Crystal	Symmetry	Case	Theory	B LVM energy (lowest of 3 modes, fixed host) [meV]	B LVM energy (middle of 3 modes, fixed host) [meV]	Highest vibrational mode energy ħω of B (host atoms fixed) [meV]
AlSc	Pm-3m, cubic	V_Al–B complex, B coordinated by 8 Sc and 6 Al	DFT-r2SCAN	30	30	30
MoSi2	I4/mmm	B trapped at a vacancy of Si, B next to 5 Si and 5 Mo	DFT-r2SCAN	37	37	37